non-crystalline InGaZnO₄ formed by cooling at 270 kelvin per picosecond, O atom (of a hydroxyl; neighbours In at 2.22 Å (which has 6 O), In at 2.24 Å (3 O), Zn at 2.24 Å (5 O); H at 0.967 Å; 0.97 Å from the defect) at interstitial H (charge -1; as a hydroxyl; nearest metals Zn at 2.5 Å, In at 2.5 Å, In at 2.7 Å, Zn at 2.7 Å and Zn at 2.8 Å) | r²SCAN (remark: not checked against measurements; a learned potential made the glass; the structure isn't a minimum in HSE06; it may ionize in a larger cell; metals trap two of the electrons, and in HSE06 such forms are almost never as stable as charge +1; includes a lasting rearrangement of the glass; without the cell's charged background, about 0.2 eV higher per unit of positive charge; with the core hole its sign may differ) | O 1s binding energy shift without final-state effects, relative to the O average in the defect-free film: 0.60 eV | initial-state contribution to the O 1s binding energy shift, referenced to the same atom with no defect present: 1.18 eV